First-principles data

HSE predicts that BiAlO$_3$ (bismuth aluminum oxide) (#160) has a calculated lowest direct band-gap energy E$_{dir}$ of 4.243 eV, a hole effective mass (harmonic mean over directions) of 1.331 m0 and a median photon energy hν for optical transitions of 8.360 eV.